Calculated properties

1. SnCuF6 (P-1, triclinic), -1.5% [010] uniaxial strain: HSE06 lowest optical phonon at the zone centre (negative if imaginary) 83.94 cm⁻¹